{"compound": "MnFe₂Al₃", "space_group": "P4/mmm", "method": "HSE06", "remark": "doubtful: the run may have ended in a false, metastable or unconverged electronic or spin state", "net moment [μB/atom]": 0.6}
{"compound": "B2 CoZr", "space_group": "Pm-3m", "method": "WC", "remark": "not the ground state", "net moment [μB/atom]": 0.4}
{"compound": "Hf2VS3Se3", "space_group": "P3m1", "system": "on the lattice of Hf2SnS3Se3", "method": "optB88-vdW", "net moment [μB/atom]": 0.1}
{"compound": "ZrMoSi₆", "space_group": "P4/mmm", "method": "HSE06", "net moment [μB/atom]": 0.1}
{"compound": "Ag₃PdNi", "space_group": "P2/m", "method": "LDA", "remark": "doubtful", "net moment [μB/atom]": 0.0}
{"compound": "Pb2FeWO6", "space_group": "Fm-3m", "method": "LDA", "net moment [μB/atom]": 0.4}
{"compound": "Ba2SrMn2O8", "space_group": "R-3m", "system": "-1.5% biaxial strain in the (0001) plane", "method": "r²SCAN", "net moment [μB/atom]": 0.3}
{"compound": "Re₂SSeTe₂", "space_group": "P3m1", "method": "LDA", "remark": "doubtful", "net moment [μB/atom]": 0.0}
{"compound": "CrCo₂Al", "space_group": "Fm3̄m", "system": "(001) plane strained biaxially by +1%", "method": "PBEsol", "net moment [μB/atom]": 0.8, "measured": "unstrained CrCo2Al (Fm-3m): saturation moment per atom = 0.388 μB"}
{"compound": "Mn₆Bi₃SeS₂", "space_group": "C2/m", "method": "optB88-vdW", "net moment [μB/atom]": 2.1}
{"compound": "IrPt5Ni3", "space_group": "P31m", "method": "PBEsol", "net moment [μB/atom]": 0.4}
{"compound": "Fe3Ir", "space_group": "Pm-3n", "method": "HSE06", "net moment [μB/atom]": 2.5}